First-principles data

[r2SCAN + Boltzmann transport with a constant relaxation time] Cu2Mg (Fd-3m, cubic), relaxed using the r2SCAN functional (remark: this method missed its lab check on Hall coefficients for a constant mean free path): ordinary RH at 295 K (low-field limit, negative if electron-like) = -1.28 ×10⁻¹⁰ m³/C
[HSE06 + Boltzmann transport with a constant mean free path] SnPt2Y (P6_3/mmc, hexagonal), relaxed using the r2SCAN functional (remark: the same calculation in r2SCAN missed its lab check; so anisotropic that a polycrystal's value can lie far from the mean): ordinary RH (B ∥ a, B → 0, 295 K) = 2.60 ×10⁻¹⁰ m³/C, RH (ordinary, B → 0, B ∥ c, T = 295 K, negative if electron-like) = 4.74 ×10⁻¹⁰ m³/C, direction-averaged ordinary low-field Hall coefficient RH at 295 K (negative for electrons) = 3.31 ×10⁻¹⁰ m³/C
[r2SCAN + Boltzmann transport with a constant mean free path] rutile IrO2, relaxed using the r2SCAN functional (remark: this method missed its lab check): ordinary RH (B ∥ a, B → 0, 295 K) = 1.61 ×10⁻¹⁰ m³/C, RH (ordinary, B → 0, B ∥ c, T = 295 K, negative if electron-like) = -0.909 ×10⁻¹⁰ m³/C, direction-averaged ordinary low-field Hall coefficient RH at 295 K (negative for electrons) = 0.773 ×10⁻¹⁰ m³/C
[PBEsol + Boltzmann transport with a constant mean free path] Cu4Zr3Si4 (Immm, orthorhombic), r²SCAN geometry, a < b < c setting (remark: the same calculation in r2SCAN missed its lab check): ordinary RH (B ∥ a, B → 0, 295 K) = -1.55 ×10⁻¹⁰ m³/C, low-field Hall coefficient R0 for H ∥ b at T = 295 K = 3.20 ×10⁻¹⁰ m³/C, RH (ordinary, B → 0, B ∥ c, T = 295 K, negative if electron-like) = 6.35 ×10⁻¹⁰ m³/C, direction-averaged ordinary low-field Hall coefficient RH at 295 K (negative for electrons) = 2.67 ×10⁻¹⁰ m³/C
[r2SCAN + Boltzmann transport with a constant mean free path] Nb5Te4 (I4/m, tetragonal), relaxed using the r2SCAN functional (remark: this method missed its lab check; the mean Hall coefficient's sign depends on the scattering that is assumed; the bands' parts of the mean Hall coefficient nearly cancel, so unequal scattering could change even its sign): ordinary RH (B ∥ a, B → 0, 295 K) = 0.573 ×10⁻¹⁰ m³/C, RH (ordinary, B → 0, B ∥ c, T = 295 K, negative if electron-like) = 0.629 ×10⁻¹⁰ m³/C, direction-averaged ordinary low-field Hall coefficient RH at 295 K (negative for electrons) = 0.592 ×10⁻¹⁰ m³/C
[LAK + Boltzmann transport with a constant relaxation time] SrNbO3 (Pnma), r2SCAN structure, axes a < c < b (remark: the same calculation in r2SCAN missed its lab check on Hall coefficients for a constant mean free path): ordinary RH (B ∥ a, B → 0, 295 K) = -3.03 ×10⁻¹⁰ m³/C, low-field Hall coefficient R0 for H ∥ b at T = 295 K = -2.94 ×10⁻¹⁰ m³/C, RH (ordinary, B → 0, B ∥ c, T = 295 K, negative if electron-like) = -3.01 ×10⁻¹⁰ m³/C, direction-averaged ordinary low-field Hall coefficient RH at 295 K (negative for electrons) = -2.99 ×10⁻¹⁰ m³/C
[HSE06 + Boltzmann transport with a constant relaxation time] In2Au2Ba (Pnma, orthorhombic), r2SCAN-relaxed structure, b < a < c (remark: the same calculation in r2SCAN missed its lab check on Hall coefficients for a constant mean free path; so anisotropic that a polycrystal's value can lie far from the mean): ordinary RH (B ∥ a, B → 0, 295 K) = 2.89 ×10⁻¹⁰ m³/C, low-field Hall coefficient R0 for H ∥ b at T = 295 K = 7.51 ×10⁻¹⁰ m³/C, RH (ordinary, B → 0, B ∥ c, T = 295 K, negative if electron-like) = 4.76 ×10⁻¹⁰ m³/C, direction-averaged ordinary low-field Hall coefficient RH at 295 K (negative for electrons) = 5.05 ×10⁻¹⁰ m³/C
[HSE06 + Boltzmann transport with a constant relaxation time] V3S (I-42m, tetragonal), relaxed using the r2SCAN functional (remark: the same calculation in r2SCAN missed its lab check on Hall coefficients for a constant mean free path): ordinary RH (B ∥ a, B → 0, 295 K) = -7.74 ×10⁻¹⁰ m³/C, RH (ordinary, B → 0, B ∥ c, T = 295 K, negative if electron-like) = 2.27 ×10⁻¹⁰ m³/C, direction-averaged ordinary low-field Hall coefficient RH at 295 K (negative for electrons) = -4.40 ×10⁻¹⁰ m³/C
[LAK + Boltzmann transport with a constant mean free path] Bi3Se4 (R-3m, rhombohedral), relaxed using the r2SCAN functional (remark: the same calculation in r2SCAN missed its lab check; without dispersion, so weakly bound layers or chains may lie too far apart; so anisotropic that a polycrystal's value can lie far from the mean): ordinary RH (B ∥ a, B → 0, 295 K) = -13.2 ×10⁻¹⁰ m³/C, RH (ordinary, B → 0, B ∥ c, T = 295 K, negative if electron-like) = 1.92 ×10⁻¹⁰ m³/C, direction-averaged ordinary low-field Hall coefficient RH at 295 K (negative for electrons) = -8.13 ×10⁻¹⁰ m³/C
[r2SCAN + Boltzmann transport with a constant mean free path] Bi8Pt5I3 (C2/m, monoclinic), relaxed using the r2SCAN functional, b the shortest axis and a the longest (remark: this method missed its lab check; without dispersion, so weakly bound layers or chains may lie too far apart; so anisotropic that a polycrystal's value can lie far from the mean): direction-averaged ordinary low-field Hall coefficient RH at 295 K (negative for electrons) = 21.4 ×10⁻¹⁰ m³/C
[r2SCAN + Boltzmann transport with a constant relaxation time] Nb5Ge3B (P63/mcm), r2SCAN structure (remark: this method missed its lab check on Hall coefficients for a constant mean free path; a component's sign depends on the scattering that is assumed): ordinary RH (B ∥ a, B → 0, 295 K) = -5.16 ×10⁻¹⁰ m³/C, RH (ordinary, B → 0, B ∥ c, T = 295 K, negative if electron-like) = -0.995 ×10⁻¹⁰ m³/C, direction-averaged ordinary low-field Hall coefficient RH at 295 K (negative for electrons) = -3.77 ×10⁻¹⁰ m³/C
[PBEsol + Boltzmann transport with a constant relaxation time] AlNbRu2 (Fm-3m, cubic), relaxed using the r2SCAN functional (remark: the same calculation in r2SCAN missed its lab check on Hall coefficients for a constant mean free path; it has a gap, or nearly one, in some functional, so may be no metal): ordinary RH at 295 K (low-field limit, negative if electron-like) = -19.0 ×10⁻¹⁰ m³/C